formula, case, method, remark, result
a-In–Ga–Zn–O with cation ratio In:Ga:Zn = 1:1:2, "O atom (bonded to 2 In and 1 Ga; 3.70 Å from the defect) at an O vacancy with one H 2.4 Å away (charge -1; as H on metal; the missing O was bonded to 1 In, 1 Ga and 2 Zn; the metals nearest to the vacant site are Zn at 1.5 Å, Zn at 1.6 Å, In at 2.0 Å, Ga at 3.0 Å and Ga at 3.6 Å)", HSE06 on r2SCAN geometries, "such values missed their lab check; a learned potential made the glass; it may ionize in a larger cell; metals trap two of the electrons, and in HSE06 such forms are almost never as stable as charge +1; includes a lasting rearrangement of the glass", ¹⁷O QCC (C_Q) 5.38 MHz
a-In–Ga–Zn–O with cation ratio In:Ga:Zn = 2:1:3, "O atom (bonded to 4 Zn at 1.96 to 2.03 Å), pristine structure from quench run 4", DFT (r2SCAN), such values missed their lab check; a learned potential made the glass, ¹⁷O QCC (C_Q) 3.52 MHz; quadrupolar asymmetry 0.50
amorphous In-Ga-O with In:Ga = 1:2, "O atom (bonded to 1 In and 2 Ga; 3.58 Å from the defect) at interstitial H (charge -1; as a hydroxyl; nearest metals Ga at 2.5 Å, In at 2.6 Å, Ga at 2.8 Å, In at 2.9 Å and Ga at 2.9 Å)", DFT (r2SCAN), "such values missed their lab check; a learned potential made the glass; metals trap two of the electrons, and in HSE06 such forms are almost never as stable as charge +1; includes a lasting rearrangement of the glass", ¹⁷O QCC (C_Q) 5.39 MHz; quadrupolar asymmetry 0.30
amorphous In-Zn-O with In:Zn = 5:1, "O atom (bonded to 4 In; 3.50 Å from the defect) at an O vacancy (charge 0; the missing O was bonded to 3 In; nearest metals In at 1.6 Å, In at 1.7 Å, In at 2.0 Å and In at 3.8 Å)", LAK on r2SCAN geometries, such values missed their lab check; a learned potential made the glass, ¹⁷O QCC (C_Q) 1.71 MHz
amorphous In-Zn-O with In:Zn = 1:3, "O atom (bonded to 3 In and 1 Zn at 1.96 to 2.37 Å), pristine structure from quench run 6", HSE06 on r2SCAN geometries, such values missed their lab check; a learned potential made the glass, ¹⁷O QCC (C_Q) 3.11 MHz
amorphous In-Ga-O with In:Ga = 2:1, "O atom (of a hydroxyl; neighbours Ga at 1.87 Å (which has 5 O), In at 2.16 Å (6 O); H at 0.994 Å; 0.99 Å from the defect) at interstitial H (charge -1; as a hydroxyl; nearest metals Ga at 2.4 Å, In at 2.6 Å, Ga at 2.8 Å, In at 3.0 Å and In at 3.1 Å)", LAK on r2SCAN geometries, "such values missed their lab check; a learned potential made the glass; metals trap two of the electrons, and in HSE06 such forms are almost never as stable as charge +1", ¹⁷O QCC (C_Q) -5.19 MHz; quadrupolar asymmetry 0.73
amorphous Ga2O3, "O atom (bonded to 3 Ga; 3.88 Å from the defect) at an O vacancy (charge 0; the missing O was bonded to 4 Ga; nearest metals Ga at 1.2 Å, Ga at 1.7 Å, Ga at 2.2 Å, Ga at 2.5 Å and Ga at 3.5 Å)", HSE06 on r2SCAN geometries, such values missed their lab check; a learned potential made the glass, ¹⁷O QCC (C_Q) 4.39 MHz
a-In–Ga–Zn–O with cation ratio In:Ga:Zn = 1:1:4, "O atom (bonded to 1 Ga and 3 Zn; 2.97 Å from the defect) at interstitial H (charge -1; as a hydroxyl; nearest metals Zn at 2.5 Å, In at 2.6 Å, Zn at 2.9 Å, In at 2.9 Å and Zn at 3.4 Å)", HSE06 on r2SCAN geometries, "such values missed their lab check; a learned potential made the glass; metals trap two of the electrons, and in HSE06 such forms are almost never as stable as charge +1; includes a lasting rearrangement of the glass", ¹⁷O QCC (C_Q) 3.02 MHz
amorphous In-Zn-O with In:Zn = 2:1, "O atom (bonded to 1 In and 3 Zn at 1.92 to 2.18 Å), pristine structure from quench run 4", DFT (r2SCAN), "such values missed their lab check; a learned potential made the glass; the sign means little, as η is near 1", ¹⁷O QCC (C_Q) -2.39 MHz; quadrupolar asymmetry 0.99
amorphous Ga-Zn oxide (Ga:Zn = 1:1), "O atom (bonded to 2 Ga and 1 Zn; 2.80 Å from the defect) at an O vacancy (charge +2; the missing O was bonded to 3 Ga; nearest metals Ga at 1.8 Å, Ga at 2.2 Å, Ga at 2.5 Å, Zn at 2.9 Å and Zn at 3.8 Å)", HSE06 on r2SCAN geometries, such values missed their lab check; a learned potential made the glass; includes a lasting rearrangement of the glass, ¹⁷O QCC (C_Q) 4.38 MHz
amorphous In-Ga-O with In:Ga = 1:5, "O atom (bonded to 2 In and 2 Ga at 1.90 to 2.32 Å), pristine structure from quench run 4", HSE06 on r2SCAN geometries, such values missed their lab check; a learned potential made the glass, ¹⁷O QCC (C_Q) 2.28 MHz
a-In–Ga–Zn–O with cation ratio In:Ga:Zn = 2:1:1, "O atom (bonded to 2 In, 1 Ga and 1 Zn; 2.60 Å from the defect) at an O vacancy holding one H (charge +1; as H on metal; the missing O was bonded to 1 In and 2 Ga; nearest metals Ga at 1.7 Å, Ga at 2.2 Å, In at 2.3 Å, In at 3.0 Å and Zn at 3.4 Å)", HSE06 on r2SCAN geometries, "such values missed their lab check; a learned potential made the glass; the sign means little, as η is near 1", ¹⁷O QCC (C_Q) -3.35 MHz